Within DD-PBE0 + transition-state theory with r2SCAN prefactors, an O vacancy holding two H in amorphous InGaZnO4 (mean over sites) (remark: a learned potential made the glass; not checked against measurements) is found to have a log₁₀(k/s⁻¹), 2 M–H → M–H + hydroxyl via the lowest barrier, charge state 0, 100 °C of -3.9, a log₁₀(k/s⁻¹), 2 M–H → M–H + hydroxyl via the lowest barrier, charge state 0, 250 °C of 1.0 and a log₁₀(k/s⁻¹), 2 M–H → M–H + hydroxyl via the lowest barrier, charge state 0, 400 °C of 3.9.
an O vacancy holding two H in amorphous In-Ga-Zn oxide (In:Ga:Zn = 3:2:1) (mean over sites) was studied in HSE06 + transition-state theory with r2SCAN prefactors (remark: a learned potential made the glass; not checked against measurements; in r2SCAN it would probably ionise first at some sites), where its log10 k_hop(100 °C) in s⁻¹, minimum-Ea H migration between metal cations, defect charge 0 equals 1.5, its log10 k_hop(250 °C) in s⁻¹, minimum-Ea H migration between metal cations, defect charge 0 equals 4.7 and its log10 k_hop(400 °C) in s⁻¹, minimum-Ea H migration between metal cations, defect charge 0 equals 6.4.
the H2 interstitial in amorphous In-Zn oxide with a cation ratio of In:Zn = 1:2 (mean over sites beside voids) was studied in r2SCAN + transition-state theory (remark: a learned potential made the glass; not checked against measurements), where its log10(Γ/s⁻¹) of the minimum-barrier H2 → H(metal) + hydroxyl transition, q = 0, T = 100 °C equals 7.5, its log10(Γ/s⁻¹) of the minimum-barrier H2 → H(metal) + hydroxyl transition, q = 0, T = 250 °C equals 8.8 and its log10(Γ/s⁻¹) of the minimum-barrier H2 → H(metal) + hydroxyl transition, q = 0, T = 400 °C equals 9.5.
Within DD-PBE0 + transition-state theory with r2SCAN prefactors, an O vacancy with two H inside, in amorphous InGaZnO (cation ratio In:Ga:Zn = 3:1:2) (site-averaged) (remark: a learned potential made the glass; not checked against measurements; in r2SCAN it would probably ionise first at some sites; a larger cell would probably lower r2SCAN's barrier at most sites) is found to have a lg of the lowest-barrier 2 metal–H → H2 rate in s⁻¹, 0 charge state, 100 °C of -1.6, a lg of the lowest-barrier 2 metal–H → H2 rate in s⁻¹, 0 charge state, 250 °C of 2.5 and a lg of the lowest-barrier 2 metal–H → H2 rate in s⁻¹, 0 charge state, 400 °C of 4.9.
Within HISS + transition-state theory with r2SCAN prefactors, H_i in a-In-Ga-Zn-O (In:Ga:Zn = 2:2:1) (site-averaged) (remark: a learned potential made the glass; not checked against measurements; in r2SCAN it would probably ionise first at some sites) is found to have a log10 k_hop(100 °C) in s⁻¹, minimum-Ea H migration between metal cations, defect charge -1 of 3.4, a log10 k_hop(250 °C) in s⁻¹, minimum-Ea H migration between metal cations, defect charge -1 of 6.1 and a log10 k_hop(400 °C) in s⁻¹, minimum-Ea H migration between metal cations, defect charge -1 of 7.7.
interstitial hydrogen in amorphous indium zinc oxide (In:Zn = 5:1) (site-averaged) was studied in HSE06 (relaxed in HSE06) + transition-state theory with r2SCAN prefactors (remark: a learned potential made the glass; not checked against measurements), where its log10 of the proton hop rate (s⁻¹) to another O, lowest-barrier hop, charge state +1, 100 °C equals 5.0, its log10 of the proton hop rate (s⁻¹) to another O, lowest-barrier hop, charge state +1, 250 °C equals 7.3 and its log10 of the proton hop rate (s⁻¹) to another O, lowest-barrier hop, charge state +1, 400 °C equals 8.5.
H interstitial in amorphous Ga2O3 (site-averaged) was studied in r2SCAN + transition-state theory (remark: a learned potential made the glass; not checked against measurements), where its log10 of the proton hop rate (s⁻¹) to another O, lowest-barrier hop, charge state +1, 100 °C equals 4.8, its log10 of the proton hop rate (s⁻¹) to another O, lowest-barrier hop, charge state +1, 250 °C equals 7.2 and its log10 of the proton hop rate (s⁻¹) to another O, lowest-barrier hop, charge state +1, 400 °C equals 8.5.
Within r2SCAN + transition-state theory, two H trapped at one O vacancy in amorphous In–Zn–O with an In:Zn cation ratio of 2:1 (site-averaged) (remark: a learned potential made the glass; not checked against measurements; in r2SCAN it would probably ionise first at some sites) is found to have a log10 k_hop(100 °C) in s⁻¹, minimum-Ea H migration between metal cations, defect charge 0 of 1.9, a log10 k_hop(250 °C) in s⁻¹, minimum-Ea H migration between metal cations, defect charge 0 of 5.1 and a log10 k_hop(400 °C) in s⁻¹, minimum-Ea H migration between metal cations, defect charge 0 of 6.9.
two H trapped at one O vacancy in amorphous In–Ga–O with an In:Ga cation ratio of 1:1 (site-averaged) was studied in DD-PBE0 + transition-state theory with r2SCAN prefactors (remark: a learned potential made the glass; not checked against measurements), where its log₁₀(k/s⁻¹), 2 M–H → M–H + hydroxyl via the lowest barrier, charge state 0, 100 °C equals -4.0, its log₁₀(k/s⁻¹), 2 M–H → M–H + hydroxyl via the lowest barrier, charge state 0, 250 °C equals 0.9 and its log₁₀(k/s⁻¹), 2 M–H → M–H + hydroxyl via the lowest barrier, charge state 0, 400 °C equals 3.7.
H_i in a-In-Ga-Zn-O (In:Ga:Zn = 4:1:1) (site-averaged) was studied in HISS + transition-state theory with r2SCAN prefactors (remark: a learned potential made the glass; not checked against measurements), where its log10 of the proton hop rate (s⁻¹) to another O, lowest-barrier hop, charge state +1, 100 °C equals 5.8, its log10 of the proton hop rate (s⁻¹) to another O, lowest-barrier hop, charge state +1, 250 °C equals 7.8 and its log10 of the proton hop rate (s⁻¹) to another O, lowest-barrier hop, charge state +1, 400 °C equals 9.0.
Within r2SCAN + transition-state theory, amorphous In2O3 containing one interstitial H2 molecule (mean over sites beside voids) (remark: a learned potential made the glass; not checked against measurements) is found to have a log10(Γ/s⁻¹) for H2 site-to-site hopping via the lowest barrier, q = 0, T = 100 °C of 1.5, a log10(Γ/s⁻¹) for H2 site-to-site hopping via the lowest barrier, q = 0, T = 250 °C of 4.7 and a log10(Γ/s⁻¹) for H2 site-to-site hopping via the lowest barrier, q = 0, T = 400 °C of 6.4.
Within HSE06 (relaxed in HSE06) + transition-state theory with r2SCAN prefactors, an interstitial H2 molecule in a-InGaZnO of composition In:Ga:Zn = 1:3:2 (mean over sites beside voids) (remark: a learned potential made the glass; not checked against measurements) is found to have a log10(Γ/s⁻¹) for H2 site-to-site hopping via the lowest barrier, q = 0, T = 100 °C of -0.9, a log10(Γ/s⁻¹) for H2 site-to-site hopping via the lowest barrier, q = 0, T = 250 °C of 2.9 and a log10(Γ/s⁻¹) for H2 site-to-site hopping via the lowest barrier, q = 0, T = 400 °C of 5.0.